We ran MACE-MPA-0 (machine-learned potential) on Bi_Se in Sn4NbS8Se2 in P-3m1 (1 in 6) (remark: doubtful: it includes the strain energy of another functional's geometry) and found that its ΔE_sub is 0.9 eV.
When Zn_Ag in CdAg2SiS4 in Pmn2_1 (1 in 8) is calculated with r2SCAN+rVV10, the ΔE_sub is 0.6 eV.
When Ni_Co (6-fold site) in Co7Hf4Ge6 in Im-3m (1 in 14) is calculated with r²SCAN, the ΔE_sub is 0.0 eV.
We ran r2SCAN+D3(BJ)-ATM on Hg substituting for Zn in MgTiZn2 in P4/mmm (1 in 16) and found that its ΔE_sub is 0.2 eV.
When Mn_Rh (12-fold site) in Ga4CuRh3 in C2/m (1 in 12) is calculated with r2SCAN+rVV10 (remark: doubtful: it includes the strain energy of another functional's geometry), the ΔE_sub is 1.0 eV.
We ran r2SCAN+SOC on Pd_Ge in Y5Ge3 in P6_3/mcm (1 in 12) (remark: doubtful: it includes the strain energy of another functional's geometry) and found that its ΔE_sub is 1.2 eV.
When Sn_In (site 1 of 5) in GaIn5P4Sb2 in Pm (1 in 10) is calculated with PBEsol (remark: doubtful), the ΔE_sub is 0.8 eV.
We ran PBEsol on Ni_Ta in Ta in Im-3m (1 in 32) and found that its ΔE_sub is 0.1 eV.
When As substituting for Sb in TiPd2Sb in P4/mmm (1 in 8) is calculated with rMS-RPBEl (remark: doubtful: it includes the strain energy of another functional's geometry), the ΔE_sub is 0.0 eV.
We ran r2SCAN+SOC on In_Au (4-fold site) in Al4Au3Sr2Sb in P-4m2 (1 in 12) and found that its ΔE_sub is 0.6 eV.
We ran MACE-MPA-0+D3(BJ) (machine-learned potential) on Li_Ta in TaLaBa2O6 in R-3 (1 in 4) and found that its ΔE_sub is 12.6 eV.
We ran HSE06 on Cd_In (site 1 of 2) in In3Y9O2 in P-3m1 (1 in 6) and found that its ΔE_sub is 0.6 eV.